Calculated properties

Task: estimate the LAK on r2SCAN geometries result for an O atom (bonded to 2 Ga and 2 Zn at 1.83 to 2.38 Å) in glassy InGaZnO₄ (pristine structure from quench run 6) (remark: such values missed their lab check; a learned potential made the glass).
Answer: NQCC C_Q for ¹⁷O -4.06 MHz